As measured, SrF2 (fluorite, Fm-3m) has a highest zone-centre phonon of 383 cm⁻¹ (300 K).
Q: What does PBEsol give for SrF2 [Pnma] (remark: without LO-TO splitting)?
A: The maximum zone-center phonon frequency (no LO-TO splitting) is 370 1/cm.